{"formula": "ScRu3C", "sg": "Pm-3m", "case": "r2SCAN structure", "xc": "r2SCAN + Boltzmann transport with a constant relaxation time", "remark": "this method missed its lab check on Hall coefficients for a constant mean free path", "ordinary low-field Hall coefficient R_H at 295 K (negative for electrons) [×10⁻¹⁰ m³/C]": 2.01}